Simulation summary

We ran PET-OMat-S (machine-learned potential) on the cadmium chloride (001) surface (Pnnm, orthorhombic) (thickness t = 3.9 Å) and found that its surface energy is 0.1 J/m2.